Simulation summary

Calculations on the Ar–Ga pair (neutral atoms, isolated) (lowest-lying state found, taken as positive with the positive pole at Ga) with scalar-relativistic r2SCAN yield a μ(R = 0.5 Å) of -6.38 D, a μ(R = 0.6 Å) of -1.16 D, a μ(R = 0.7 Å) of -2.39 D, a μ(R = 0.8 Å) of -3.03 D, a μ(R = 0.9 Å) of -3.60 D and a μ(R = 1 Å) of -4.14 D.
Calculations on gaseous Si(O)(NH2)3 with ωB97X-D3(BJ) yield an electric dipole moment of 2.33 D.
With scalar-relativistic r2SCAN, we obtain for an isolated pair of neutral Rb and Tl atoms (lowest electronic state found, positive if the Tl end is positive) a μ(R = 1.4 Å) of -6.53 D, a μ(R = 1.5 Å) of -6.85 D, a μ(R = 1.6 Å) of -7.08 D, a μ(R = 1.8 Å) of -7.29 D, a μ(R = 2 Å) of -7.36 D and a μ(R = 2.2 Å) of -7.46 D.
With PBE0-D3(BJ), we obtain for gaseous InF a molecular dipole moment of 3.24 D, a HOMO level of -7.55 eV, a theoretical E_LUMO − E_HOMO of 5.92 eV, a zero point energy of 3.1 kJ/mol, a standard-state entropy at 298 K of 236 J/(mol K) and a wavenumber of the strongest IR-active mode in the harmonic approximation of 525 cm-1.